Formula	Space group	System	Method	Formation energy [eV/atom]
Al3 Fe2 Si1	Fd-3m	-	r2SCAN	-0.26
Ca2 I1 O3 Ru1	Cmcm	-	r2SCAN+rVV10	-2.12
Cl7 Nb3	Cm	-	r2SCAN+rVV10	-1.53
F7 Li3 Si1	R3	-	PBE	-3.05
Li1 Nb1 O6 Sr3	R-3c	-	r2SCAN	-3.01
Cs4 In2 Tl1	I4/m	NM calculation	PBE	-0.05
Ag2 Br4 Pd1	P21/c	-	r2SCAN+rVV10	-0.40
I12 Si1 Zr6	R-3	-	r2SCAN+rVV10	-1.05